the reaction HCOOH* → COOH* + H* on Ru(0001) precovered with 1.3 dmbd per nm², 1.59 nm² cell, dmbd: 2,3-dimethylbutadiene by harmonic transition-state theory on r2SCAN+rVV10//rev-vdW-DF2 (remark: the same calculation in rev-vdW-DF2 missed its lab check on clean surfaces' barriers) -> log10 of the forward rate constant in s⁻¹ (200 °C) 12.2, log10 of the forward rate constant in s⁻¹ (300 °C) 12.3, log10 of the forward rate constant in s⁻¹ (400 °C) 12.3, log10 of the backward rate constant in s⁻¹ (300 °C, per site at unit coverages) 2.3
clean (110) surface of tantalum, N atom (in C4H12NSi; bonded to 2 C and Si, and to Ta of the surface) of reacted SiMe2(NMe2)2 (split into C4H12NSi (on Ta), C2H5N (on Ta) and H (on Ta)), coverage 0.81 per nm² by PBEsol ΔSCF on r2SCAN+rVV10 geometries (remark: not checked against measurements; other products may be lower) -> core-level N 1s binding-energy shift (relative to N bonded to 2 C and Si in gaseous SiMe2(NMe2)2, after adding the adsorbate-free surface's work function) 0.30 eV
Ir(111)-(2×2) with 0.25 ML of O in fcc sites, Cl atom (bonded to Si) of intact adsorbed SiMe2Cl2, coverage 0.98 per nm² by RPBE ΔSCF on r2SCAN+rVV10 geometries (remark: not checked against measurements; at best metastable, as a reacted form is lower; the hole is probably overscreened in this small cell) -> core-level Cl 2p3/2 binding-energy shift (relative to Cl bonded to Si in gaseous SiMe2Cl2, after adding the adsorbate-free surface's work function) -0.45 eV
AlN(0001) surface with three F atoms per four surface Al atoms, surface Al atom (bonded to 3 N, and to C of the adsorbate; 1.6 Å below the adsorbate-free surface's top heavy atom) beside reacted GaMe3 (split into C2H6Ga (on Al and F) and CH3 (on Al)), coverage 1.00 per nm² by HSE06 ΔSCF on r2SCAN+rVV10 geometries (remark: its lab check passed, but had no case like this; the slab has an unscreened polarization field; the slab's own field lowers the top's lines by roughly 0.55 eV against the substrate's; other products may be lower) -> core-level Al 2p3/2 binding-energy shift (relative to the substrate's own line) -0.94 eV
amorphous Ga-Zn oxide (Ga:Zn = 2:1), Zn atom (bonded to 4 O; 3.40 Å from the defect) at interstitial H (charge -1; as H on metal; nearest metals Ga at 1.6 Å, Zn at 1.8 Å, Ga at 3.0 Å, Ga at 3.1 Å and Ga at 3.2 Å) by HSE06 on r2SCAN geometries (remark: such values missed their lab check; a learned potential made the glass; usually not the lowest form at this charge; includes a lasting rearrangement of the glass) -> quadrupole coupling C_Q of ⁶⁷Zn -36.8 MHz
(110)-oriented ZnF2 surface, reaction Zn* + 2 F* + 2 CH3COOH(g) → Zn vacancy + Zn(CH3COO)2(g) + 2 HF(g) at a top Zn atom (originally bonded to 5 F), 1.65 nm² cell by ωB97M-V//r2SCAN+rVV10 (remark: r2SCAN+rVV10 missed its lab check on which materials etch) -> overall reaction energy per atom removed 3.30 eV
Si adatom on the WSi2(101) surface terminated by Si atoms (bulk space group C11b), ideal cut, lowest-energy termination by DFT (r2SCAN) (remark: this method missed its lab check on pure metals' adatoms; this ideal face wouldn't be stable in equilibrium) -> migration barrier (along [010]) 0.48 eV, migration barrier (across [010]) 0.56 eV
reaction SiH2I2* → SiHI2* + H* on Si-terminated IrSi(011) (axes b < a < c) precovered with 2.5 CH2CHCH2 per nm², 1.57 nm² cell by harmonic transition-state theory on r2SCAN+rVV10//rev-vdW-DF2 (remark: the same calculation in rev-vdW-DF2 missed its lab check on clean surfaces' barriers; it may split as it lands) -> log10 of the forward rate constant in s⁻¹ (200 °C) 9.2, log10 of the forward rate constant in s⁻¹ (300 °C) 9.7, log10 of the forward rate constant in s⁻¹ (400 °C) 10.0